GGA-PBEsol run on Cl adatom on single-layer 1T-PtSe2 (remark: the same calculation in r2SCAN+rVV10 missed its lab check on barriers) finished: lowest hopping diffusion barrier = 0.184 eV
GGA-PBEsol run on single Ta adatom on the diamond(111)–H surface at full termination, one H per top C site (remark: the same calculation in r2SCAN+rVV10 missed its lab check on barriers) finished: lowest hopping diffusion barrier = 0.039 eV
r²SCAN+rVV10 run on a single Y adatom on Ag(111) (remark: this method missed its lab check on barriers) finished: lowest hopping diffusion barrier = 0.020 eV
GGA-PBEsol run on a single Au adatom on monolayer WSe2 under 3% of biaxial tension (remark: the same calculation in r2SCAN+rVV10 missed its lab check on barriers) finished: lowest hopping diffusion barrier = 0.103 eV
RPBE run on single W adatom on the Ru(0001) surface alloy with 25 at.% Mg in the outermost layer (remark: not checked against measurements; the added element's arrangement is assumed) finished: lowest hopping diffusion barrier = 2.421 eV, adatom–substrate atom exchange barrier = 2.803 eV
rev-vdW-DF2 run on a single H adatom on bare MgO(100) (remark: the same calculation in r2SCAN+rVV10 missed its lab check on barriers; the program warned about an electronic state) finished: lowest hopping diffusion barrier = 0.446 eV
r²SCAN+rVV10 run on individual antimony atom adsorbed on Si(111) whose outermost atoms are each terminated by one chlorine atom (remark: this method missed its lab check on barriers; a barrier under about 0.01 eV isn't resolved; the adatom is metastable, as it's lower once it enters or rearranges the surface) finished: lowest hopping diffusion barrier = 0.007 eV
RPBE run on Hf/Al(111) (single adatom) (remark: the same calculation in r2SCAN+rVV10 missed its lab check on barriers) finished: lowest hopping diffusion barrier = 0.064 eV
HSE06//r²SCAN+rVV10 run on single Sb adatom on clean GaN(10-10) (remark: the same calculation in r2SCAN+rVV10 missed its lab check on barriers; assumes that the spin changes freely along the path) finished: lowest hopping diffusion barrier = 0.997 eV, ΔE_hop, second easiest direction = 1.817 eV
r²SCAN+rVV10 run on isolated Ta adatom on W(110) under 1.5% biaxial tensile strain (remark: not checked against measurements) finished: lowest hopping diffusion barrier = 0.768 eV
r²SCAN+rVV10 run on Au/Cu(110) (single adatom) (remark: this method missed its lab check on barriers) finished: lowest hopping diffusion barrier = 0.410 eV, ΔE_hop, second easiest direction = 1.158 eV, adatom–substrate atom exchange barrier = 0.359 eV
r²SCAN+rVV10 run on a single Ni adatom on monolayer 1T-PtS2 (remark: this method missed its lab check on barriers) finished: lowest hopping diffusion barrier = 0.307 eV
r²SCAN+rVV10 run on lone tungsten adatom on a pseudomorphic Ru monolayer film on Mo(110) (remark: not checked against measurements; probably depends on the cell's size; the added element's arrangement is assumed) finished: lowest hopping diffusion barrier = 0.695 eV, adatom–substrate atom exchange barrier = 0.387 eV
rev-vdW-DF2 run on single Ir adatom on clean InP(110) (remark: the same calculation in r2SCAN+rVV10 missed its lab check on barriers; the adatom is metastable, as it's lower once it enters or rearranges the surface; it may sink or react before it hops; it lies within the top layers, so is no ordinary adatom; probably depends on the cell's size) finished: lowest hopping diffusion barrier = 0.957 eV
RPBE run on isolated Al adatom on Ta(110) under 1.5% biaxial tensile strain (remark: not checked against measurements) finished: lowest hopping diffusion barrier = 0.440 eV
RPBE run on a single Pb adatom on Rh(100) (remark: the same calculation in r2SCAN+rVV10 missed its lab check on barriers) finished: lowest hopping diffusion barrier = 0.449 eV
RPBE run on single Ag adatom on clean TiC(100) (remark: the same calculation in r2SCAN+rVV10 missed its lab check on barriers) finished: lowest hopping diffusion barrier = 0.226 eV
GGA-PBEsol run on Sb/Hf(0001) (single adatom) (remark: the same calculation in r2SCAN+rVV10 missed its lab check on barriers) finished: lowest hopping diffusion barrier = 0.077 eV
r²SCAN+rVV10 run on isolated Ti atom on a WS2 monolayer under 3% in-plane biaxial tensile strain (remark: this method missed its lab check on barriers; may depend on the cell and k-mesh) finished: lowest hopping diffusion barrier = 0.454 eV
r²SCAN+rVV10 run on Os/Au(111) (single adatom) (remark: this method missed its lab check on barriers) finished: lowest hopping diffusion barrier = 0.131 eV, adatom–substrate atom exchange barrier = 0.659 eV
rev-vdW-DF2 run on Mo adatom on single-layer 1T-SnS2 (remark: the same calculation in r2SCAN+rVV10 missed its lab check on barriers) finished: lowest hopping diffusion barrier = 1.362 eV
r²SCAN+rVV10 run on Rh/Pd(111) (single adatom) (remark: this method missed its lab check on barriers; the slab's magnetism may be an artefact) finished: lowest hopping diffusion barrier = 0.071 eV
RPBE run on Fe/W2N(001) (single adatom, clean surface, tetragonal β-Mo2N structure type) (remark: the same calculation in r2SCAN+rVV10 missed its lab check on barriers; the adatom is only metastable, as it can enter the surface; the adatom is metastable, as it's lower once it enters or rearranges the surface; the surface is metastable, as it has a lower form) finished: lowest hopping diffusion barrier = 0.915 eV
RPBE run on a single Hf adatom on Ni(100) (remark: the same calculation in r2SCAN+rVV10 missed its lab check on barriers) finished: lowest hopping diffusion barrier = 0.678 eV, adatom–substrate atom exchange barrier = 1.049 eV